Simulation summary

Compound, System, Theory, ΔE_mix vs. isostructural 2D GeSe and 2D PbSe [meV per atom]
Pb5Ge3Se8, ultrathin sheet, PET-OMAD-S (machine-learned potential), 26.65